First-principles data

Co₄YZr in No. 216 by PBEsol => total magnetic moment per atom 0.00 μB/atom
F₆NbSn in No. 12 by HSE06+D3 => total magnetic moment per atom 0.00 μB/atom
N₄Si₂Zr in No. 9 by the learned potential PET-MAD, at its own relaxed structure and not DFT's => volume V after geometry optimisation with a machine-learned force field 12.20 Å^3/atom, formation energy from a machine learning potential at its own optimized geometries -1.349 eV per atom, MLIP energy above competing phases (MLIP-relaxed structures) 106 meV per atom
Y2MgPdO5 in Pc by r2SCAN => E_form -2.86 eV per atom
Cl₇PrZr in No. 131 by r2SCAN+rVV10 (remark: 4f moments left out) => total magnetic moment per atom 0.00 μB/atom
In₂MgO₅Sr in No. 11 by r2SCAN => atomic volume 12.9 Å^3/atom
AuGeNbO5 in P21/c by r2SCAN+rVV10 => calculated min. direct gap 1.96 eV
LiMoO₃ in No. 9, bands: r2scan, kelvin: 600 by r2SCAN+DMFT on the frontier bands at 600 K => instantaneous on-site magnetic moment along a single axis from dynamical mean-field theory applied to the frontier bands 1 μB